- AsGaIn$_{2}$P$_{2}$ (P3m1): PET-OMAD-S (machine-learned potential) atomic volume 24.5 Å3/atom